Simulation summary

Ga$_2$Al$_5$Bi$_7$ in R3m, No. 160 was studied in revTPSS (remark: doubtful: it includes the strain energy of another functional's geometry), where its ΔH$_f$ equals 0.15 eV per atom.
Al$_2$GeS in I$\bar{4}$2d, No. 122 (at 4 GPa) was studied in r²SCAN, where its calculated band gap equals 1.37 eV.
HfSnO4 in Cmmm was studied in r²SCAN, where its Debye temperature Θ$_D$ from the average sound velocity equals 517.9 K.
Within HSE06+D3(BJ), MoNbS$_4$ in Pmmn, No. 59 is found to have an electronic density of states near the Fermi level (within about 0.4 eV) of 0.333 states/eV per atom.
Within r²SCAN+D4, LuI$_3$ in P6$_3$/m, No. 176 (+1.8% shear strain between [0001] and [11-20]) is found to have a calculated band gap of 2.78 eV. Measurements on unstrained LuI3 (R-3) find a band gap of 4.2 eV.
Within HSE06, KNaBeGeCl$_6$ in R3, No. 146 (+2% biaxial strain in the (0001) plane, other dimensions held) is found to have a calculated lowest direct bandgap of 5.347 eV, an energy relative to the unstrained structure of 1.682 meV/atom and a mean in-plane normal stress in the tension-positive convention of 0.523 GPa.
Mg$_2$Sn$_2$PAs$_3$ in Pm, No. 6 was studied in PBEsol, where its atomic volume equals 26.9 Å³/atom.
Pt$_4$Co$_4$Ge in I4/mmm, No. 139 was studied in LDA, where its incompressibility equals 246 GPa.
GeSi$_3$ in P$\bar{4}$m2, No. 115 was studied in MN15, where its calculated lowest direct bandgap equals 2.334 eV.
Within PET-OMat-S (machine-learned potential), Nb3V3Fe2 in Fmmm (Fmmm order with 75% unlike pairs) is found to have a ΔH$_f$ of 0.04 eV per atom.
Within PBEsol+DMFT, Cu$_2$SnO$_4$ in C2/m, No. 12 is found to have a max. long-lived d moment (PM state) of 0.888 Bohr magnetons and a largest unscreened (instantaneous) d-shell local moment of 0.952 Bohr magnetons.
Within HSE06, Zr$_2$Ag$_2$ZnF$_{14}$ in C2/m, No. 12 is found to have a unit cell dimension a of 9.100 Å, a lattice parameter b of 6.667 Å, a unit-cell edge length c of 9.186 Å, a volumetric mass density of 4.347 g/cm^3, an average distance from each atom to its closest neighbor of 2.035 Å and a conventional-cell β of 89.98 °.